DFT results

1. BaMgGa4 (#191): TPSS (remark: doubtful: it includes the strain energy of another functional's geometry) formation energy -0.38 eV/atom
2. MgPb3S2Se2(10-10) (#166), 5.9 Å thick: MS1 ionization energy 4.87 eV